Computed values

## cubic BAs (space group F-43m, #216), interstitial H, in the q = -1 charge state
HSE06 results
remark: from a small supercell, whose images affect the defect strongly
distance between H and its nearest B neighbour: 1.20 Å
radial force constant of the shortest H–B pair: 16.4 eV/Å²
d(H–B) for the 2nd–4th nearest B atoms: 2.19 Å
k_stretch(H–B) for the 2nd–4th closest B atoms to H: 0.3 eV/Å²
d(H–As) for the 3 closest As atoms: 2.33 Å
stretching force constant between hydrogen and each of its 3 nearest arsenic atoms: 2.0 eV/Å²